Task: estimate the PET-OMat-S (machine-learned potential) result for MnVFe10 (C2/m).
Answer: average volume per atom 11.5 Å³/atom